Calculated properties

bare, unpassivated (-111) surface of the monoclinic polymorph of HfO2, surface Hf atom (bonded to 6 O, and to O of the adsorbate; 1.2 Å below the adsorbate-free surface's top heavy atom) beside reacted tBuOH (split into C4H9O (on Hf) and H (on O)), coverage 0.76 × 10¹⁴ cm⁻² | r2SCAN ΔSCF on r2SCAN+rVV10 geometries (remark: its lab check passed, but had no case like this; its calibration, in a metal, may not carry over; other products may be lower; less sure for a transition metal in a compound) | BE(Hf 4f7/2) relative to E_vac of the surface prior to adsorption (single-line experimental calibration): 21.19 eV
α-cristobalite SiO2(101) slab with single (Q3) silanols at a coverage of 4.9 nm⁻², Cu atom (in C5H12CuNO; bonded to O and N, and to 2 O of the surface) of the adsorbed product of the step O-H* + Cu(dmap)2 → O-Cu(dmap)* + Hdmap (dmap = 1-dimethylamino-2-propoxo), coverage 0.61 × 10¹⁴ cm⁻² | r2SCAN ΔSCF on r2SCAN+rVV10 geometries (remark: its lab check passed, but had no case like this; its calibration, in a metal, may not carry over; the product may have lower forms; about the mean of a spin-split line; less sure for a transition metal in a compound) | BE(Cu 2p3/2) relative to E_vac of the surface prior to adsorption (single-line experimental calibration): 939.79 eV
monoclinic ZrO2 (P21/c), Si on Zr's site next to Y on Zr's site, charge 0, spin 1/2, about C1 symmetry, nucleus: Zr with 7 O at 2.05 to 2.22 Å, 2.19 Å from the atom with the most spin | PBEsol on HSE06 geometries (remark: a lower, rearranged state exists; the sign means little, as η is near 1) | ⁹¹Zr quadrupole coupling constant CQ: -29.7 MHz
interstitial B at the Σ5 (210)[001] symmetric tilt grain boundary in CsCl-type NiAl, boundary decorated with one B atom per 0.37 nm², elongated along its normal at 0 K with the cross-section held fixed, bicrystal cell of 88 sites, smallest width 5.7 Å, interboundary distance 14 Å | r²SCAN | mean lateral stress at the peak normal stress (tension positive): 10.7 GPa | in-plane shear stress on the boundary at peak normal stress: 0.0 GPa
amorphous gallium zinc oxide with an atomic Ga:Zn ratio of 1:1, O atom (bonded to 2 Ga and 2 Zn; 3.32 Å from the defect) at an O vacancy holding two H (charge +2; as one H on metal and a hydroxyl; the missing O was bonded to 2 Ga and 1 Zn; nearest metals Ga at 1.5 Å, Zn at 2.4 Å, Ga at 2.5 Å, Zn at 3.1 Å and Zn at 3.3 Å) | HSE06 on r2SCAN geometries (remark: such values missed their lab check; a learned potential made the glass) | C_Q (e²qQ/h) of ¹⁷O: 3.05 MHz
amorphous HfF4 model, ligand transfer F* + Sn(acac)2 → acac* + SnF(acac), which hands acac to a top Hf atom (originally bonded to 6 F), periodic surface cell, 1.39 nm² in area | r2SCAN+rVV10 (remark: not checked against measurements; one site of one small amorphous model) | energy change of reaction, separated reactants to products after desorption: -1.15 eV
theta-Al2O3, magnesium–hydrogen complex (Mg_Al–H_i), charge +1, spin 1/2, on the Al site with 6 O at a mean 1.93 Å, about C1 symmetry, nucleus: Al with 4 O at 1.73 to 1.83 Å, 1.83 Å from the atom with the most spin | DD-PBE0 on HSE06 geometries (remark: HSE06, which gave the structure, may spread the hole too far; the isotropic part lacks core polarization) | a_iso(²⁷Al): -23.1 MHz | ²⁷Al anisotropic hyperfine constant b (A∥ = a + 2b): 1.40 MHz
the aqueous cleavage of the Ge-Ge bond of Ge(GeH3)(OH)2-GeH3 (a cluster model of germanium) by HF, 4 further explicit waters, etchant at 1 mol/L, an alternative to the lowest path found, associative path | r2SCAN-D4/SMD//B3LYP-D4 (remark: this method missed its lab check; the vibrations don't confirm a saddle; ωB97M-V's barriers for Ge and SiGe are far above those from measured etch rates) | effective activation Gibbs energy at 25 °C (maximum rise above the lowest preceding minimum, reactants included): 127.0 kJ/mol